Simulation summary

formula & space group & system & functional & remark & result & lab value \\
\hline
MoP₂ (molybdenum diphosphide) & C2/m, no. 12 & (100) surface plane, 14.7 Å film & MACE-MPA-0 (machine-learned potential) & - & surface energy 1.5 J/m² & - \\
GaAlAsSb & P3m1 & (11-20) surface, 6.3 Å film & DFT (PBE) & - & electron affinity 4.6 eV & - \\
Al1 Cu1 & R-3m, no. 166 & Cd on the Al site, 1 in 16 & DFT (PBEsol) & - & lattice constant a 2.753 Å; lattice constant c 12.22 Å; mean distance from the doped site to its 12 nearest neighbours 2.727 Å; change in volume per atom 1.269 % & - \\
ZrPCl & P3m1 & O substituting for Cl, under +2.4% of biaxial strain in the (0001) plane, 1 in 9 & MACE-MPA-0 (machine-learned potential) & doubtful: it includes the strain energy of another functional's geometry & substitution energy -1.3 eV & - \\
Al4Te2SeS & - & As substituting for S in a sheet, 1 in 4 & DFT-LDA & doubtful & ionization potential 5.3 eV & - \\
zinc-blende ZnO & - & (110) surface plane, 6.5 Å film & PBE+D3(BJ)+U & - & electron affinity 4.5 eV & ZnO (P63mc): electron affinity 4.35 eV (approximate) \\
WMoN & I41md & (110) surface, 7.5 Å film & DFT (PBEsol) & - & mean distance to the nearest neighbour 2.013 Å; distance between the film's outermost nuclei 6.372 Å; shortest distance between two atoms 1.902 Å & - \\
hexagonal pentatitanium trisilicide & - & - & r2SCAN meta-GGA & - & density of states within about 0.4 eV of the Fermi level 0.634 states/eV per atom & - \\